DFT results

Compound, Space group, Case, Theory, Remark, Result
Ru2ReY2, Immm, -, r2SCAN+rVV10, -, electronic density of states near the Fermi level (within about 0.2 eV) 0.578 states/eV per atom
Pt5Co3, Pmm2, -, DFT-PBEsol, -, electronic density of states near the Fermi level (within about 0.2 eV) 1.110 states/eV per atom; spin polarisation in the vicinity of the Fermi level -40.05 %; maximum atom-resolved spin moment 1.958 Bohr magnetons
hexagonal Ta2N, P-31m, ε_biax = -1.5% in the (0001) plane, DFT (LDA), -, "electronic density of states near the Fermi level (within about 0.2 eV) 0.341 states/eV per atom; average in-plane normal stress (+ tensile, − compressive) -7.834 GPa"
CrAl3, I4/mmm, +2% uniaxial strain along [001], DFT-HSE06, not the ground state, electronic density of states near the Fermi level (within about 0.2 eV) 0.233 states/eV per atom; spin polarisation in the vicinity of the Fermi level -25.00 %; maximum atom-resolved spin moment 3.157 Bohr magnetons
Rh5IrWTa, Amm2, -, DFT-r2SCAN, -, electronic density of states near the Fermi level (within about 0.2 eV) 0.559 states/eV per atom; polycrystalline shear modulus in the Voigt-Reuss-Hill approximation 159.6 GPa; E_Hill 408.8 GPa; polycrystalline Poisson's ratio ν (Hill average) 0.281; longitudinal sound speed in the polycrystalline material 5.800 km/s; polycrystalline transverse sound velocity 3.202 km/s
NbSr2O4, I4/mmm, -, WC, -, electronic density of states near the Fermi level (within about 0.2 eV) 0.415 states/eV per atom
MgTaCo2, Fm-3m, on the lattice of MgTaIr2, DFT-r2SCAN, -, electronic density of states near the Fermi level (within about 0.2 eV) 0.720 states/eV per atom; average v_F 2.781 10⁵ m/s; spin polarisation in the vicinity of the Fermi level -4.66 %; maximum atom-resolved spin moment 1.072 Bohr magnetons
Al4IrNiCo2, Pmm2, -, optB88-vdW, -, electronic density of states near the Fermi level (within about 0.2 eV) 0.516 states/eV per atom; spin polarisation in the vicinity of the Fermi level 7.60 %; maximum atom-resolved spin moment 0.393 Bohr magnetons
Y2Co5As2, P4/mmm, -, MS-PBEl, -, electronic density of states near the Fermi level (within about 0.2 eV) 0.468 states/eV per atom; spin polarisation in the vicinity of the Fermi level 14.15 %; maximum atom-resolved spin moment 1.444 Bohr magnetons
CuPd5P, P4/mmm, -, optPBE-vdW, -, electronic density of states near the Fermi level (within about 0.2 eV) 0.527 states/eV per atom
Ta2CuSb3, P-4m2, -, DFT-PBEsol, -, electronic density of states near the Fermi level (within about 0.2 eV) 0.545 states/eV per atom; polycrystalline shear modulus in the Voigt-Reuss-Hill approximation 80.59 GPa; E_Hill 203.2 GPa; elastic stiffness coefficient c11 203.4 GPa; elastic stiffness coefficient c12 111.6 GPa; elastic stiffness coefficient c13 95.96 GPa
InPt2Pu2, P4/mbm, -, DFT-PBEsol, not the ground state, electronic density of states near the Fermi level (within about 0.2 eV) 3.155 states/eV per atom; spin polarisation in the vicinity of the Fermi level 81.31 %; maximum atom-resolved spin moment 4.669 Bohr magnetons
TiNbW2C3, Cm, -, DFT-r2SCAN, -, electronic density of states near the Fermi level (within about 0.2 eV) 0.285 states/eV per atom
InPd4Mn2As, R-3m, -, DFT-r2SCAN, -, electronic density of states near the Fermi level (within about 0.2 eV) 0.362 states/eV per atom; spin polarisation in the vicinity of the Fermi level -17.07 %; maximum atom-resolved spin moment 4.295 Bohr magnetons
Ta3Mo5, Imm2, at 8 GPa, DFT-HSE06, -, electronic density of states near the Fermi level (within about 0.2 eV) 0.393 states/eV per atom
Cu4PtNi3, P2/m, -, optPBE-vdW, -, electronic density of states near the Fermi level (within about 0.2 eV) 0.913 states/eV per atom; spin polarisation in the vicinity of the Fermi level -10.37 %; maximum atom-resolved spin moment 0.115 Bohr magnetons
Sb2Te3, I4_1md, -, PBEsol+D3, -, electronic density of states near the Fermi level (within about 0.2 eV) 0.195 states/eV per atom
MnCo, Pnma, -, HISS, -, electronic density of states near the Fermi level (within about 0.2 eV) 0.573 states/eV per atom
A15 V3Sn, Pm-3n, -, DFT (LDA), -, electronic density of states near the Fermi level (within about 0.2 eV) 1.678 states/eV per atom
SnZnLu, P6_3/mmc, -, DFT-r2SCAN, -, electronic density of states near the Fermi level (within about 0.2 eV) 0.398 states/eV per atom
Pd2YSb, P6_3/mmc, -, DFT-r2SCAN, -, electronic density of states near the Fermi level (within about 0.2 eV) 0.573 states/eV per atom
CdRh2Nd, Pmma, -, DFT-PBEsol, -, electronic density of states near the Fermi level (within about 0.2 eV) 0.944 states/eV per atom
AuRbF4, P4/mmm, using the CsAuF4 cell parameters, DFT-r2SCAN, -, electronic density of states near the Fermi level (within about 0.2 eV) 0.156 states/eV per atom
NdZnPO, R-3m, -, DFT-PBEsol, -, electronic density of states near the Fermi level (within about 0.2 eV) 2.431 states/eV per atom; spin polarisation in the vicinity of the Fermi level 99.83 %; maximum atom-resolved spin moment 2.881 Bohr magnetons